AlRhO<sub>3</sub> in Pc (nonmagnetic calculation) was studied in r2SCAN meta-GGA, where its E<sub>form</sub> equals -2.03 eV atom⁻¹.
Bi<sub>2</sub>IrTe<sub>5</sub> in P-1 was studied in r²SCAN+rVV10, where its E<sub>form</sub> equals -0.23 eV atom⁻¹.
Within r2SCAN meta-GGA, TaMnSi2 in Immm is found to have an E<sub>form</sub> of -0.45 eV atom⁻¹.
Ca<sub>7</sub>Ni<sub>13</sub> in P-6m2 was studied in r2SCAN meta-GGA, where its E<sub>form</sub> equals -0.10 eV atom⁻¹.
Within r2SCAN meta-GGA, InAlSe<sub>2</sub>S in P6<sub>1</sub> is found to have an E<sub>form</sub> of -0.93 eV atom⁻¹.
Within r2SCAN meta-GGA, Hf3WN6 in P1 (no spin) is found to have an E<sub>form</sub> of -1.47 eV atom⁻¹.
Be<sub>4</sub>CN<sub>4</sub> in P-43m was studied in r2SCAN meta-GGA, where its E<sub>form</sub> equals -0.33 eV atom⁻¹.
epsilon-NbN in P6<sub>3</sub>/mmc was studied in r2SCAN meta-GGA, where its E<sub>form</sub> equals -1.09 eV atom⁻¹. As measured, NbN (phase not stated) has a formation enthalpy of -59 kcal/mol (298 K).